Simulation summary

Within r²SCAN, LaIr2Ga3 [Cmcm] is found to have a plasma frequency of 3.98 eV, a r.m.s. Fermi speed of 4.98 ×10⁵ m/s, a ρλ of 16.9 ×10⁻¹⁶ Ω m², a lowest free-carrier plasma energy of 3.63 eV, a maximum Drude plasma frequency of 4.41 eV and a product of bulk resistivity and mean free path (ρ0λ) along the optimal axis of 14.8 ×10⁻¹⁶ Ω m².

Al2Pd5Sc [I4/mmm] was studied in r²SCAN, where its average net Bader charge per Sc atom equals 1.67 e, its average net Bader charge per Pd atom equals -1.11 e and its average net Bader charge per Al atom equals 1.95 e.

Within r²SCAN+rVV10, Cs3KTh2Se6 [C2/m] is found to have a cesium 5p occupation number per atom of 6.0, a Cs 5p-band center vs. VBM (occupied states) of -8.20 eV, a potassium 3p occupation number per atom of 6.0, a K 3p-band center vs. VBM (occupied states) of -12.65 eV, a thorium 6d occupation number per atom of 2.3 and a thorium 5f occupation number per atom of 0.6.

Sr2BaS3 [P-3m1] was studied in r²SCAN+rVV10, where its me* equals 0.44 m_e.